Simulation summary

[PBEsol] M'-TaYO₄ [P2/c], ε_biax = -3% in the (100) plane: longest O bond length in the first coordination shell = 1.966 Å, ε⊥ (normal to the (100) plane) = 2.012 %
[PBEsol] MoW₃O₁₂ [Amm2], uniaxially strained by -3% along [100]: longest O bond length in the first coordination shell = 1.892 Å, average Poisson strain = 1.122 %
[PBE] Zr₂HfO₆ [C2], uniaxially strained by -3% along [001]: longest O bond length in the first coordination shell = 1.962 Å, average Poisson strain = 1.309 %
[PBE] inverse spinel SnMg₂O₄ [Imma]: longest O bond length in the first coordination shell = 2.141 Å
[PBE] HfZrTi2O8 [Pmmm], -2% biaxial strain in the (001) plane: longest O bond length in the first coordination shell = 2.084 Å, ε⊥ (normal to the (001) plane) = 0.767 %
[PBEsol] CuSrBaO₃ [Imm2], ε_biax = -1.5% in the (001) plane: longest O bond length in the first coordination shell = 1.986 Å, ε⊥ (normal to the (001) plane) = 1.054 %
[PBE] W₂TeO₉ [Cmmm], P = 5 GPa: longest O bond length in the first coordination shell = 1.911 Å, volumetric strain = -2.837 %
[PBE] SiO₂ [C2/c], uniaxially strained by -3% along [001]: longest O bond length in the first coordination shell = 1.629 Å
[PBE] TiWO₄ [Cmmm], uniaxially strained by +1.2% along [001]: longest O bond length in the first coordination shell = 2.038 Å, average Poisson strain = -0.368 %
[PBE] GeHf2O6 [C2], +3.6% biaxial strain in the (100) plane: longest O bond length in the first coordination shell = 1.962 Å, ε⊥ (normal to the (100) plane) = -0.749 %
[PBEsol] SnSi₃O₈ [C2], uniaxially strained by +3% along [010]: longest O bond length in the first coordination shell = 1.635 Å, average Poisson strain = 0.056 %
[PBE] WMoO6 [Pmma]: longest O bond length in the first coordination shell = 1.913 Å
[PBEsol] SnHfSr₂O₆ [C2/m], P = 4 GPa: longest O bond length in the first coordination shell = 2.050 Å, volumetric strain = -2.308 %
[r2SCAN] ZrHfO₄ [Pc], ε_biax = -2.4% in the (001) plane: longest O bond length in the first coordination shell = 2.221 Å, ε⊥ (normal to the (001) plane) = 1.644 %
[PBEsol] Sn2GeSiO8 [Pmmm]: longest O bond length in the first coordination shell = 2.065 Å
[PBEsol] baddeleyite (ZrO₂), ε_biax = -4.5% in the (001) plane: longest O bond length in the first coordination shell = 2.295 Å, ε⊥ (normal to the (001) plane) = 4.479 %
[r2SCAN] NbTaNa₂O₆ [Pmm2], P = 6 GPa: longest O bond length in the first coordination shell = 2.050 Å, volumetric strain = -3.140 %
[PBE] Zn₂Mg₅O₇ [C2/m], ε_biax = +1.5% in the (100) plane: longest O bond length in the first coordination shell = 2.188 Å, ε⊥ (normal to the (100) plane) = -0.831 %
[PBE+D3(BJ)] HfGe₂TiO₈ [Pmm2], uniaxially strained by +2% along [010]: longest O bond length in the first coordination shell = 2.229 Å, average Poisson strain = -0.435 %
[PBEsol] NbMoO5 [Amm2], +1% biaxial strain in the (010) plane: longest O bond length in the first coordination shell = 2.080 Å, ε⊥ (normal to the (010) plane) = -0.620 %
[PBEsol] GeSi₂O₆ [C222], uniaxially strained by +3% along [001]: longest O bond length in the first coordination shell = 1.734 Å, average Poisson strain = -1.297 %
[r2SCAN] Ta2NbVO10 [Pm], at 1.5 GPa: longest O bond length in the first coordination shell = 2.207 Å, volumetric strain = -0.835 %
[PBE] TiHfSr₂O₆ [Amm2], uniaxially strained by -1% along [010]: longest O bond length in the first coordination shell = 2.087 Å, average Poisson strain = 0.245 %
[r2SCAN] Sc4O3S3 [P2/m], at 16 GPa (remark: doubtful: the cell's symmetry or starting geometry may have kept it from a lower structure): longest O bond length in the first coordination shell = 2.162 Å, volumetric strain = -13.49 %
[r2SCAN] SnSiO₄ [Pmma], P = 3 GPa: longest O bond length in the first coordination shell = 1.877 Å, volumetric strain = -2.465 %
[PBEsol] SnCdO₃ [C2/m], ε_biax = +1.6% in the (100) plane: longest O bond length in the first coordination shell = 2.272 Å, ε⊥ (normal to the (100) plane) = -1.093 %
[r2SCAN] Ti₃NbO₈ [P2/m], ε_biax = -1% in the (010) plane: longest O bond length in the first coordination shell = 2.024 Å, ε⊥ (normal to the (010) plane) = 0.759 %
[PBEsol] GaInO₃ [Cm], uniaxially strained by -0.75% along [010]: longest O bond length in the first coordination shell = 2.182 Å, average Poisson strain = 0.211 %
[r2SCAN] NbTaO₄ [Pmmm], P = 3 GPa: longest O bond length in the first coordination shell = 2.090 Å, volumetric strain = -1.107 %
[r2SCAN] HfO₂ [C2/m], ε_biax = +1.6% in the (100) plane: longest O bond length in the first coordination shell = 2.239 Å, ε⊥ (normal to the (100) plane) = -1.615 %
[PBE] Na2PtO2 [Immm]: longest O bond length in the first coordination shell = 2.069 Å
[r2SCAN] SnWO5 [Pmm2]: longest O bond length in the first coordination shell = 2.144 Å